[r²SCAN] C (carbon) in Fd3̄m, No. 227, in tension along [111], other stresses relaxed: [11̄0] lateral strain at a longitudinal tensile strain of 1% = 0.0 %, [11̄0] lateral strain at a longitudinal tensile strain of 2.5% = -0.1 %, [11̄0] lateral strain at a longitudinal tensile strain of 5% = -0.2 %, [11̄0] lateral strain at a longitudinal tensile strain of 7.5% = -0.3 %, [11̄0] lateral strain at a longitudinal tensile strain of 10% = -0.4 %, [11̄0] lateral strain at a longitudinal tensile strain of 12.5% = -0.5 %
[r²SCAN] GaAs (gallium monoarsenide) in F4̄3m, No. 216, ordered alloy with sulfur at a site fraction x = 1/8 on the arsenic sublattice, neutral Ga8As7S cell of symmetry F-43m, in tension along [111], other stresses relaxed: [11̄0] lateral strain at a longitudinal tensile strain of 1% = -0.2 %, [11̄0] lateral strain at a longitudinal tensile strain of 2.5% = -0.6 %, [11̄0] lateral strain at a longitudinal tensile strain of 5% = -1.1 %, [11̄0] lateral strain at a longitudinal tensile strain of 7.5% = -1.5 %, [11̄0] lateral strain at a longitudinal tensile strain of 10% = -1.8 %, [11̄0] lateral strain at a longitudinal tensile strain of 11.2% = -1.9 %